First-principles data

PBEsol predicts that Hf2ZrV (space group Imm2) (-0.5% biaxial strain in the (001) plane) has a total magnetic moment per atom of 0.41 Bohr magnetons per atom.
r2SCAN predicts that a two-dimensional structure of WVZr$_{2}$Se$_{8}$ (remark: not the ground state; doubtful) has a total magnetic moment per atom of 0.18 Bohr magnetons per atom.
r2SCAN predicts that HfNiMgO$_{4}$ (space group P4$_{1}$22) has a total magnetic moment per atom of 0.29 Bohr magnetons per atom.
PBE+D2 predicts that Co$_{2}$OS (space group P$\bar{4}$m2) (spin-polarized, FM) has a total magnetic moment per atom of 0.47 Bohr magnetons per atom.
PBEsol predicts that MnTe (space group Cmcm) (under uniaxial strain of +2.4% in the [010] direction) has a total magnetic moment per atom of 0.00 Bohr magnetons per atom.
LDA gives FePt (space group R$\bar{3}$m) a total magnetic moment per atom of 1.52 Bohr magnetons per atom. Experiment gives FePt (L1_0, P4/mmm) a saturation moment per atom of 1.7 μB (approximate value, magnetometry).
PBE+U gives V$_{2}$Ti$_{6}$K$_{2}$O$_{17}$ (space group C2/m) a total magnetic moment per atom of 0.07 Bohr magnetons per atom.
TPSS predicts that VNbO4 (space group Cmmm) (at 10 GPa) has a total magnetic moment per atom of 0.32 Bohr magnetons per atom.
r2SCAN+rVV10 predicts that WZrCo$_{2}$O$_{8}$ (space group Amm2) (remark: not the ground state) has a total magnetic moment per atom of 0.67 Bohr magnetons per atom.
revPBE gives Cr3Mn3Zn2C2 (space group P4mm) a total magnetic moment per atom of 1.19 Bohr magnetons per atom.
PBE gives Mn$_{3}$V$_{3}$C (space group Fd$\bar{3}$m) a total magnetic moment per atom of 0.30 Bohr magnetons per atom.
rSCAN predicts that a two-dimensional structure of GeCrTe$_{3}$ has a total magnetic moment per atom of 0.60 Bohr magnetons per atom.